DFT results

Ir4Bi3SbP4 (P1) was studied in HSE12 (remark: doubtful: it includes the strain energy of another functional's geometry), where its enthalpy of mixing ΔH_mix from the P21/c end members IrSbP and IrBiP equals 6.567 meV per atom.